Computed values

We ran RPBE on BAs in F-43m (in tension along [221], other stresses relaxed) (remark: not checked against measurements) and found that its engineering tensile strain at the peak stress is 15 %.